Simulation summary

rock-salt ScSe (Fm-3m)
functional: DFT-r2SCAN
formation energy: -1.82 eV per atom

Sn2Ge2STe3 (Pm)
functional: r2SCAN+rVV10
computed widest gap near the Fermi level: 0.596 eV
computed gap between filled and empty levels: 0.596 eV

Sn2Sr3O7 (Cmcm), Bi atom occupying a Sr lattice site (Bi_Sr) (5-fold site), substitution level 1/6
functional: MACE-MPA-0 (machine-learned potential)
substitution energy: 4.90 eV

Pt4Pd4Si (Cm)
functional: DFT-r2SCAN
volume: 14.8 Å³ per atom

Sc2FeSi2 (Immm)
functional: DFT-r2SCAN
volume: 15.9 Å³ per atom

NbLaMg2N4 (Pmn2_1), Ce atom occupying a La lattice site (Ce_La), substitution level 1/4
functional: TM
computed widest gap near the Fermi level: 2.265 eV
computed gap between filled and empty levels: 0.000 eV

HgMgTe2 (P-4m2), neutral Te-site vacancy (V_Te), supercell size: 32 atoms, reference: pure elements
functional: PBEsol+D3
formation energy: 2.23 eV

Ba2ScPd4Sn3 (P-4m2), neutral Sn vacancy (4-fold site), 30-atom cell, from the pure elements
functional: PET-OMat-S (machine-learned potential)
formation energy: 2.77 eV

ZnCdSiO4 (Cm), Au atom occupying a Zn lattice site (Au_Zn) (3-fold site), substitution level 1/4
functional: DFT-r2SCAN
lattice constant a: 10.64 Å
lattice constant b: 5.628 Å
lattice constant c: 6.251 Å
mean distance from the doped site to its 3 nearest neighbours: 2.038 Å
change in volume per atom: 1.641 %

pyrite-type SnO2 (Pa-3), Li substituting for Sn, 1 in 16
functional: r2SCAN+rVV10
net spin moment of the cell: 3 μB
largest spin moment on one atom: 0.381 μB

BaIrO4 (C2/c)
functional: optPBE-vdW
largest spin moment on one atom: 0.462 μB

WRuO5(110) slab (Pmma), film thickness 4.0 Å
functional: DFT-PBEsol
density of states within about 0.2 eV of the Fermi level: 0.419 states/eV per atom